First-principles data

At the r2SCAN+rVV10 level, a single CO molecule on suspended graphene with a one-ring hexavacancy whose 6 edge carbons are substituted by oxygen (at the transition state for permeation) shows a maximum guest harmonic frequency in the rigid-sheet approximation of 2207 1/cm, a wavenumber of the guest's 2nd highest vibration in the harmonic approximation (sheet immobilised) of 171 1/cm, a 3rd highest guest harmonic frequency in the rigid-membrane approximation of 165 1/cm, a 4th highest harmonic frequency from the guest-only partial Hessian of 138 1/cm and a 5th highest harmonic frequency from the guest-only partial Hessian of 133 1/cm.
At the r2SCAN+rVV10 level, one N2 molecule on free-standing monolayer h-BN with a triangular nine-atom hole (six B and three N) whose 9 rim atoms each carry one H (at the transition state for permeation) (remark: a lower path may be missing; within the noise) shows a 3rd highest guest harmonic frequency in the rigid-membrane approximation of 85 1/cm, a 4th highest harmonic frequency from the guest-only partial Hessian of 63 1/cm, a harmonic wavenumber of the guest with the sheet held still (5th highest mode, negative if imaginary) of -15 cm-1 and an imaginary wavenumber of the unstable mode along the path with the membrane kept stationary of 37 1/cm.